monoclinic zirconia (P2_1/c), Ti-for-Zr substitution (TiZr), charge -1, spin 1/2, about C1 symmetry, nucleus: Zr with 7 O at 2.06 to 2.29 Å, 3.43 Å from the atom with the most spin by r²SCAN on HSE06 geometries (remark: hardly checked against measurements for such a metal; the isotropic part is numerically unsure by about 3 MHz; the isotropic part lacks core polarization; in a test radical the isotropic part was over 25% off the all-electron value) => isotropic ⁹¹Zr hyperfine coupling a -3.56 MHz
ordered Hf0.5Zr0.5O2 (Pc), Y-Ta pair (YZr–TaHf), polar orthorhombic phase, Hf and Zr in alternate (001) planes, charge -1, spin 1/2, about C1 symmetry, nucleus: Zr with 7 O at 2.05 to 2.25 Å, 3.46 Å from the atom with the most spin by DD-PBE0 on HSE06 geometries (remark: hardly checked against measurements for such a metal; the isotropic part is numerically unsure by about 3 MHz; the isotropic part lacks core polarization) => isotropic ⁹¹Zr hyperfine coupling a -9.32 MHz